B₄TiV (P6/mmm)
functional: DFT (r2SCAN)
bulk modulus: 277 GPa

TiCl₃ (titanium trichloride) (C2/c)
functional: r2SCAN+U
calculated density: 2.80 g/cm3
energy above the convex hull of competing phases: 74 meV atom⁻¹
experiment: TiCl3 (hexagonal): density = 2.64 g/cm³ (298 K)

F₇InPbZn (P1)
functional: hybrid DFT (HSE06)
cell volume per atom: 14.3 Å3/atom

gamma-germanium nitride (Fd-3m)
functional: DFT (r2SCAN)
magnetic moment per atom: 0.00 μB per atom